First-principles data

Within HSE06, Rb2Na2HgAs2 (R-3m) (with the lattice vectors of K2Na2HgAs2) is found to have a theoretical band gap of 1.38 eV.